Simulation summary

amorphous Si3N4 with 4.3 NH2 and 4.3 NH per nm², 1-hexene adsorbed, 1.16 nm² cell by rev-vdW-DF2//r2SCAN+rVV10 (remark: not checked against measurements; one patch of a glass that a learned potential made; the slab has a lower form) -> E_ads of the molecule (negative = bound) -0.61 eV
methylated a-SiO₂ (SiOCH model) with 2.8 Si-CH₃ and 1.4 OH per nm², (2,4-dimethylpentadienyl)(ethylcyclopentadienyl)ruthenium adsorbed on a full inhibitor layer of acetic acid (bound by AcOH + OH* → C2H3O2* + H2O; 0.7 per nm²), 1.45 nm² of surface per supercell by r2SCAN+rVV10 (remark: not checked against measurements; one patch of a glass that a learned potential made; the slab may have a lower form) -> E_ads of the molecule (negative = bound) -0.67 eV